Crystal & System & Functional & Remark & Result \\
\hline
amorphous Si28B24N54C8H10 cell representing SiBCN with 8 at.% H & reaction Si-C + CH3OH → Si-OCH3 + H-C of one molecule with one Si-C bond, attack on Si bonded to 3 N and 1 C, at one 1.82 Å bond chosen for a low-energy TS, the leaving C linked to 1 B and 2 Si with angles of 106° and 133° to that bond & rev-vdW-DF2 on r2SCAN+rVV10 geometries & barely checked against measurements; the glass is a bond-switching model; other bonds change too; this glass's gap and easiest reactions may be those of defects; probably about 0.2 eV too low, to judge by coupled cluster on molecules; the attacked bond doesn't fully break & barrier to reaction from the molecule's energetically most favourable state beside the bond 0.67 eV \\
amorphous SiO2 with a surface OH density of 4.1 nm⁻² & reaction O-H* + SiH3(NiPr2) → O-SiH2(NiPr2)* + H2 (first ligand exchange), calculated in a cell of 1.45 square nanometers & r2SCAN+rVV10 & this method missed its lab check on barriers; one patch of a glass that a learned potential made & activation energy Ea measured from the adsorbed state 1.65 eV \\
adsorbate-free bixbyite In2O3(111) & etch step Cl2(g) → Cl (on 1 In and 1 O) + Cl (on 2 In), with the surface's In-O parted (Cl2 breaking its Cl-Cl bond), computational cell spanning 1.78 nm² in the surface plane & rev-vdW-DF2//r2SCAN+rVV10 & not checked against measurements; a barrierless path may exist; a lower path may exist & Ea (from the adsorbed state) 0.11 eV; E(TS) − E(separated reactants) -0.47 eV; ΔE‡_rev 0.68 eV; overall activation energy (maximum energy increase from any state to any subsequent state) 0.11 eV \\
Si(110), with one H on each top Si atom & etch step (*Si)(*SiH)Si(OH)2 + H2O(g) → (*SiH)Si(OH)3 + *SiH (H2O breaking the Si-Si back bond; once the site has reacted with 1 H2O), 1.25 nm² cell & HSE06-D3(BJ)//r2SCAN+rVV10 with a ωB97M-V cluster correction & r2SCAN+rVV10 missed its lab check on barriers & Ea (from the adsorbed state) 1.13 eV; E(TS) − E(separated reactants) 0.67 eV; ΔE‡_rev 2.25 eV; overall activation energy (maximum energy increase from any state to any subsequent state) 1.13 eV \\
clean (110) GaP & reaction PH2C(CH3)3(g) → PHC(CH3)3* + H* (dissociative adsorption; PHC(CH3)3 goes to the Ga atom and H to the P atom) at two bonded surface atoms (bare Ga and bare P), calculated in a cell of 1.25 square nanometers & r2SCAN+rVV10 & this method missed its lab check on barriers & activation energy Ea measured from the adsorbed state 1.33 eV; ΔE‡ relative to separated reactants 0.03 eV; ΔE‡_rev 0.96 eV \\
NH2/NH-terminated β-Si3N4(0001) (6.0 NH2 nm⁻², 6.0 NH nm⁻²) & reaction N-H* + Sb(OEt)3 → N-Sb(OEt)2* + EtOH (first ligand exchange), cell cross-section 1.50 nm² parallel to the surface & r2SCAN+rVV10 & this method missed its lab check on barriers & Ea from the adsorbed state 0.84 eV; apparent activation energy (TS relative to the separated reactants) -0.17 eV; Eb,rev referenced to the adsorbed products 0.70 eV; ΔE‡_overall, largest rise from any state to a subsequent one, desorption step included 0.84 eV \\
hydroxylated hexagonal La2O3(0001) (10.0 OH nm⁻²) & reaction O-AlMe(OiPr)* + H2O → O-Al(OH)(OiPr)* + CH4 (co-reactant's ligand exchange; following O-H* + AlMe2(OiPr) → O-AlMe(OiPr)* + CH4; the grafted Al is bonded to one O and one OH of the surface), cell cross-section 1.20 nm² parallel to the surface & ωB97M-V//r2SCAN+rVV10 & r2SCAN+rVV10 missed its lab check on barriers & Ea from the adsorbed state 1.26 eV; apparent activation energy (TS relative to the separated reactants) 0.56 eV; Eb,rev referenced to the adsorbed products 2.31 eV \\
LaF3(0001) surface & ligand transfer F* + B(NMe2)3 → NMe2* + BF(NMe2)2, which hands NMe2 to a top La atom (originally bonded to 9 F), simulation cell with a 1.33 nm² cross-section parallel to the surface & HSE06-D3(BJ)//r2SCAN+rVV10 & r2SCAN+rVV10 missed its lab check on barriers; a higher saddle may lie on the way; a lower path may exist; other bonds change too & Ea from the adsorbed state 1.82 eV; energy of the transition state relative to the isolated reactants 0.85 eV; reverse barrier height referenced to the adsorbed products 0.29 eV; max_(i<j) (Ej − Ei) along the reaction path, including desorption 2.07 eV \\